| compound | space group | case | theory | remark | theoretical band gap [eV] |
|---|---|---|---|---|---|
| ScLaBr4Cl2 | Pm | under uniaxial strain of -0.75% in the [001] direction | r2SCAN | doubtful: the cell may not be fully relaxed | 2.74 |